Calculated properties

According to r²SCAN ΔSCF on r²SCAN+rVV10 geometries, a surface Ti atom (bonded to 8 Si, and to Cl and Al of the adsorbate; 0.1 Å above the adsorbate-free surface's top heavy atom) beside reacted AlCl3 (inserted into a surface bond) on bare C54-TiSi2(001) (coverage 0.64 per nm²) (remark: its lab check passed, but had no case like this; the thin slab distorts; the surface is metastable, as it has a lower form; other products may be lower) has a core-level Ti 2p3/2 binding-energy shift (relative to the substrate's own line) of 0.80 eV, an initial-state part of the Ti 2p3/2 shift (relative to the substrate's own line) of 1.25 eV and a final-state (screening) part of the Ti 2p3/2 shift (relative to the substrate's own line) of -0.45 eV.